[LAK ΔSCF on r2SCAN geometries] amorphous In-Zn-O with In:Zn = 1:2, pristine, quenched model 3 (remark: such values missed their lab check; a learned potential made the glass): change in the mean binding-energy difference O 1s less In 3d (relative to crystalline In2O3) = -0.06 eV, change in the mean binding-energy difference O 1s less Zn 2p (relative to crystalline ZnO) = -0.48 eV
[optB88-vdW//rev-vdW-DF2] HCOOH adsorbed on the Rh (100) facet (remark: the same calculation in rev-vdW-DF2 missed its lab check): adsorption energy (negative if bound) = -0.82 eV, formation energy (against H2O(g), CH4(g) and H2(g)) = 1.08 eV
[r2SCAN+rVV10] borosilicate glass (Si30B8O72 model, Si:B = 15:4), one He atom, at one cell's bottleneck, in a ring of 8 Si, 3 B and 11 O atoms, centred 1.99 Å from the nearest atom of the undisturbed glass, closest contact He to O 2.34 Å, at the transition state (remark: the glass is a bond-switching model): harmonic wavenumber of the guest with the glass held still (highest mode) = 430 cm-1, harmonic wavenumber of the guest with the glass held still (2nd highest mode) = 160 cm-1
[PBEsol] amorphous SiO2 surface model (OH coverage = 4.1 nm⁻²), band of the C-C stretch of CH3 bonded to C (mixed with the N-C stretch of CH2 bonded to C and N; rock of CH3 bonded to C; the lower in wavenumber of 2 such; one mode per cell) at the reacting site before the step O-H* + O-Hf(NEtMe)3* → (O)2Hf(NEtMe)2* + HNEtMe (earlier: Hf(NEtMe)4 binds at O-H and loses NEtMe as HNEtMe), 1.5 nm² per periodic cell (remark: such values missed their lab check in r2SCAN+rVV10; one small patch, and a learned potential made the glass): harmonic wavenumber = 874 cm-1
[r2SCAN+rVV10 with HSE06 band edges] 1T-hafnium(IV) sulfide, Pd substitutional on Hf (Pd_Hf), growth conditions chosen to minimise the dopant's formation energy, chemical potentials of -0.79 eV (Pd) and -5.1 eV (Hf) referenced to the elements (remark: not checked against measurements): formation energy with Fermi level at valence band top (charge 0) = 1.05 eV, formation energy with Fermi level in mid gap = 1.05 eV
[r2SCAN] ZnO (zinc monoxide) [P6_3mc, #186], B4 structure, uniaxial strain εzz with z ⊥ (10-10), εxx = εyy = 0: volume change (at 16.5% tensile strain) = 16.5 %, volume change (at 18% tensile strain) = 18.0 %, volume change (at 21% tensile strain) = 21.0 %
[RPBE//rev-vdW-DF2] reaction Si2Cl6* → 2 SiCl3* on Ni-terminated δ-Ni2Si(100) (axes b < a < c) precovered with 3.8 CO per nm², slab cell with a surface area of 1.05 nm² (remark: the layer rearranges into a higher form than its reference, and a lower one may exist; DFT didn't follow the whole path; it binds differently on the clean surface; the clean surface's value is doubtful): energy of the transition state less that on the clean surface, both relative to the gas = 2.20 eV
[RPBE//r2SCAN+rVV10] Ge(110), with one H on each top Ge atom, etch step (*Ge)GeF3 + F(g) → *Ge• + GeF4(g) (F• breaking the last Ge-Ge back bond; once the site has reacted with 2 HF), 1.36 nm² cell (remark: not checked against measurements): reaction energy (from the separated reactants to the separated products) = -4.29 eV, reaction energy (from the separated reactants to the adsorbed products, before desorption) = -4.03 eV, desorption energy of the gaseous product = -0.26 eV
[DD-RSH-CAM] Al8 As7 Sb1 [F-43m, #216], Mo substitutional on Al (Mo_Al), ordered alloy, 16e site, 3 As + 1 Sb neighbours at a mean 2.49 Å: highest stable charge = 1 e, lowest stable charge = -1 e
[r2SCAN+rVV10] polar orthorhombic (Pca21) HfO2 with Y on 6.25% of the cation sites and Nb on 6.25% of the cation sites, (001) film at +2% biaxial strain, one quasi-random Hf28Y2Nb2O64 cell, uniform polarization reversal with the polar and spacer layers swapping roles (remark: not checked against measurements): energy of the reversed state relative to the start, with the dopants left in place = -1.6 meV per formula unit, spontaneous polarization (half the charge switched along c) = 45.7 μC/cm²
[r2SCAN+rVV10] GaN in the NaCl (B1) structure containing 16.7% calcium and 16.7% tin on the metal sites, stress-free, Ga32Ca8Sn8N48 SQS supercell, one configuration (remark: the same calculation in HSE06 missed its lab check): computed band gap (counting any defect levels) = 1.4 eV
[LAK on r2SCAN geometries] amorphous form of Ga2O3, O vacancy with one H 3.0 Å away (charge 0; as H on metal; the missing O was bonded to 3 Ga; the metals nearest to the vacant site are Ga at 1.2 Å, Ga at 1.8 Å, Ga at 2.5 Å, Ga at 3.1 Å and Ga at 3.2 Å) (remark: not checked against measurements; a learned potential made the glass; this form is never the stable one in HSE06): standard deviation of the whole ESR pattern from In, Ga and H hyperfine splittings = 97.0 mT, standard deviation of the whole ESR pattern from In, Ga and H hyperfine splittings (without the nucleus that adds most) = 14.5 mT, participation ratio of the spin (as a share of a cell of about 180 atoms) = 0.034
[PBEsol] hydrogen diffusion along the (11-21)[1-100] symmetric tilt grain boundary in hexagonal close-packed ruthenium (remark: the same calculation in r2SCAN missed its lab check): energy of the substitutional H above the most stable state of H there = 1.65 eV, energy of the interstitial H above the most stable state of H there = 0.00 eV
[harmonic transition-state theory on r2SCAN+rVV10//rev-vdW-DF2] reaction CO* → C* + O* on Al-terminated RuAl(100) precovered with 11.2 CO per nm², slab cell with a surface area of 1.07 nm² (remark: the same calculation in rev-vdW-DF2 missed its lab check on clean surfaces' barriers; the surface itself rearranges): log10 of the forward rate constant in s⁻¹ (200 °C) = -11.1, log10 of the forward rate constant in s⁻¹ (300 °C) = -7.6, log10 of the forward rate constant in s⁻¹ (400 °C) = -5.2, log10 of the reaction probability per collision from the gas (300 °C, if the layer doesn't block it) = -20.4
[binary-encounter-Bethe (BEB) theory on G0W0 levels//ωB97X-D3(BJ)] gaseous Ti(NEtMe), name: (ethylmethylamido)titanium (remark: not checked against measurements; a ground state's spin is unsure): total electron-impact ionization cross section at 50 eV = 16.8 Å², total electron-impact ionization cross section at 70 eV = 17.4 Å², total electron-impact ionization cross section at 100 eV = 16.7 Å², total electron-impact ionization cross section at 200 eV = 13.1 Å², total electron-impact ionization cross section at 500 eV = 7.66 Å², total electron-impact ionization cross section at 1000 eV = 4.64 Å²
[r2SCAN] WC [P-6m2], WC-type structure, under a constant hydrostatic pressure of 8 GPa, in tension along [0001], other stresses relaxed, stress and strain counted from the hydrostatic state (remark: past the first instability in r2SCAN): true tensile stress (at 30% tensile strain) = 118.9 GPa, true tensile stress (at 32.5% tensile strain) = 117.3 GPa, true tensile stress (at 35% tensile strain) = 114.5 GPa
[RPBE on rescaled r2SCAN geometries] Mo (molybdenum) [Im-3m, #229], Al_Mo–S_Mo defect pair, supercell size: 108 sites (remark: the same calculation in r2SCAN missed its lab check on indium's pairs in Cu and Ag; may not be converged with the k-mesh): binding energy (of the most stable configuration found, positive if they attract) = 0.025 eV
[LAK on r2SCAN geometries] InGaZnO4 (space group R3m) doped with 1.4×10²¹ cm⁻³ La on 11.1% of the In sites, layered Ga/Zn ordering, periodically repeated neutral impurities, r2SCAN lattice of the pure host crystal, spin-orbit coupling not included (remark: not checked against measurements): dopant scattering potential for electrons (rms matrix element times cell volume, between states 0.73 Å⁻¹ apart and 1.51 eV from the band edge) = 18 eV Å³
[r2SCAN+rVV10] 4H-SiC slab with a bare (11-20) face, C atom (bonded to 3 H and C; one of 2 alike) of intact adsorbed acetylacetone (enol), θ = 0.93 nm⁻² (remark: at best metastable, as a reacted form is lower): shortest bond length C-H = 1.08 Å, longest bond length C-H = 1.09 Å, bond length C-C = 1.53 Å, height above the adsorbate-free surface's top heavy atom = 2.5 Å
[ωB97X-D3(BJ)] the gas-phase oxidative addition Rh(C2H4)2(acac) + HBr → RhH(C2H4)2(acac)Br, acac: acetylacetonate: activation entropy at 298 K and 1 bar (from separated reactants, singlet path) = -145.3 J/(mol K), zero-point contribution to the activation enthalpy (from separated reactants, singlet path) = 4.7 kJ/mol
[optB88-vdW//rev-vdW-DF2] surface Al(CH3)3 splitting into Al(CH3)2 and CH3, all adsorbed, on Al/Ir-terminated IrAl(110) precovered with 2.9 PF3 per nm², slab cell with a surface area of 1.02 nm² (remark: the same calculation in rev-vdW-DF2 missed its lab check on clean surfaces' barriers; a bond is so stretched that an adsorbate may be little more than its pieces; no saddle, as the path falls straight to the products): energy of the proposed path's top above the separately adsorbed products = 0.69 eV
[HSE06] GaAs (gallium monoarsenide), Si–Ga defect pair (Si_As–Ga_As), 0 charge state, S = 1/2, symmetry close to C1 (remark: sensitive to the k-mesh): net spin on all the As atoms = 0.41 electrons, net spin on all the Ga atoms = 0.58 electrons, net spin on all the Si atoms = 0.01 electrons
[r2SCAN+rVV10] shorted FeCAP made of (001)-oriented Pca21 Hf0.5Zr0.5O2 and (100)-oriented, oxygen-terminated IrO2 electrodes, 8 cation planes thick, ordered alloy, rutile IrO2 strained to fit the film, abrupt single-domain model, polarization counted from cubic fluorite, with 1/2 O added and 1/2 H added for each outermost cation at its top interface, polarized toward the top interface, at the interface that the polarization points toward (remark: not checked against measurements; the film reconstructed here): areal density of contacts from the film's Zr to the electrode's Ir = 6.3 per nm², shortest length of contacts from the film's Zr to the electrode's Ir = 2.95 Å, mean length of contacts from the film's Zr to the electrode's Ir = 3.42 Å
[optB88-vdW//rev-vdW-DF2] the reaction SiCl4* → SiCl3* + Cl* on Si-terminated tetragonal WSi2(112) precovered with 2.4 O per nm², 1.24 nm² cell (remark: the same calculation in rev-vdW-DF2 missed its lab check on clean surfaces' barriers; the layer has a lower arrangement that the search missed; counts from the reactant's rearranged layer; the top may be too high, as its layer is in a higher form than the reactant's): energy of the transition state relative to the gas-phase reactant = 0.42 eV